DFT (LDA) gives the (010) surface of TiSi [Cmmm] (10.3 Å film) (remark: doubtful: it includes the strain energy of another functional's geometry) a surface energy of 1.55 J/m2.
HSE03+SOC gives the TlHg (110) surface [Pm-3m, cubic] (8.0 Å film) (remark: doubtful: it includes the strain energy of another functional's geometry) a surface energy of 0.24 J/m2.